DFT results

- NpAsS (space group P4/nmm), (100) surface, 9.5 Å film: PBEsol+D3(BJ) (remark: doubtful: it includes the strain energy of another functional's geometry) surface energy per unit area 1.99 J m⁻²
- Pd5V4 (001) (space group I4/mmm), 7.4 Å thick: HISS (remark: doubtful: it includes the strain energy of another functional's geometry) surface energy per unit area 1.37 J m⁻²
- GaRh2BaAs (100) (space group I4mm), 8.4 Å thick: r²SCAN surface energy per unit area 1.10 J m⁻²
- YBa2S3 (10-10) (space group P-3m1), 14.4 Å thick: LDA (remark: doubtful: it includes the strain energy of another functional's geometry) surface energy per unit area 0.94 J m⁻²